First-principles data

crystal & symmetry & case & functional & remark & m$_h$* (harmonic average over directions) [m0] \\
\hline
GeHfO$_3$ & Pm-3m, cubic & P = 12 GPa & DFT (PBEsol) & doubtful & 1.593 \\